Computed values

beta-GaAlO3 (space group C2/m), (001) surface, 5.6 Å film / PBE+D4 / ionization energy 7.22 eV
Ga5AlSe6, neutral Se on the Ga site (site 3 of 3) in a sheet, 36 atoms per supercell / HSE06@PBE (remark: doubtful) / electron affinity 4.93 eV
AlInN2 (space group P-4m2) / DFT (PBEsol) / highest zone-centre vibration of the computed cell 648.4 cm⁻¹
MnMg2B6 (space group C2/m, No. 12), (001)-oriented surface, 12.3 Å thick / DFT (PBEsol) / work function 3.70 eV
BiLiPd2 (space group Fm-3m, No. 225), (110)-oriented surface, 9.1 Å thick / DFT (PBEsol) / mean distance to the nearest neighbour 2.670 Å / distance between the film's outermost nuclei 7.571 Å / shortest distance between two atoms 2.581 Å
MoNb (space group Cmmm, No. 65), (100)-oriented surface, 12.9 Å thick / PET-MAD-S 1.6 (machine-learned potential) / surface energy 2.94 J/m²
ilmenite-type lithium metaniobate (space group R-3, No. 148), (10-11)-oriented surface, 13.0 Å thick / r2SCAN+D3(BJ) / ionization energy 7.69 eV
Al2Hf5C3 (space group R-3m, No. 166), Ta atom occupying a Hf lattice site (site 1 of 3), dopant: Ta, 20% / revPBE / density of states within about 0.4 eV of the Fermi level 0.308 states/eV per atom
Al5P4As (space group R3m, No. 160), (11-20)-oriented surface, 5.9 Å thick / DFT-LDA / electron affinity 5.29 eV
Ge2N2O (space group Cmc2_1, No. 36), (010)-oriented surface, 11.6 Å thick / DFT (PBEsol) / ionization energy 6.67 eV
hexagonal diamond elemental tin, P at a substitutional site, site fraction 1/36 / DFT (PBEsol) / lattice constant a 4.596 Å / lattice constant c 7.530 Å / mean distance from the doped site to its 4 nearest neighbours 2.655 Å / change in volume per atom -1.267 %
NiAs-type nickel bismuthide, (11-20)-oriented surface, 8.2 Å thick / r2SCAN meta-GGA / density of states within about 0.4 eV of the Fermi level 0.641 states/eV per atom